Computed values

compound	space group	case	theory	remark	result
Ba4P2IBr	P2/m	-	PBEsol	doubtful	mean electron effective mass 0.45 electron masses
AgMgCl3	R-3	+1.5% (0001) biaxial strain	r2SCAN	-	calculated band gap 3.60 eV
Fe2CaSi2	I4/mmm	-	r2SCAN	-	volume 15.6 Å³ per atom
Zn4CdS2Te3	R3m	+1.6% (10-10) biaxial strain	r2SCAN+SOC	-	energy relative to the unstrained cell 4.000 meV/atom; mean in-plane stress, positive in tension 1.518 GPa